First-principles data

Formula & Symmetry & System & Theory & Remark & Surface energy [J/m^2] \\
\hline
Sc$_3$InO$_6$ & R3, #146 & (01-12) facet & r²SCAN & - & 1.35 \\
Ir2Si3Te3 & R-3 & (10-14) surface & r2SCAN+rVV10 & - & 1.25 \\
Cs$_2$MgGeTe$_4$ & I-42m, #121 & (211) facet & r2SCAN+rVV10 & - & 0.34 \\
MgRh$_2$Se$_4$ & Fd-3m, #227 & (100) facet & r2SCAN+rVV10 & may be polar & 0.98 \\
Li$_2$In$_3$Ge$_3$ & I-4m2, #119 & (001) facet & PBEsol & - & 0.70 \\
Pb$_3$Bi$_2$Te$_6$ & C2/m, #12 & (10-1) facet & r2SCAN+rVV10 & - & 0.30 \\
ZnGa$_2$O$_4$ & R-3, #148 & (14-50) facet & r²SCAN & - & 1.27 \\
PdPtSe2 & Pmmm & (010) surface & r²SCAN & - & 0.61 \\
ZnCN$_2$ & I-42d, #122 & (110) facet & r2SCAN+rVV10 & - & 0.53 \\
spinel MgCo$_2$O$_4$ & - & (311) facet, nonmagnetic calculation & r²SCAN & may be polar & 2.30 \\
WMo$_2$Se$_2$S$_4$ & P3m1, #156 & (10-15) facet & r2SCAN+rVV10 & may be polar & 1.18 \\
ScMoN2 & P63/mmc & (10-12) surface & r²SCAN & - & 0.99 \\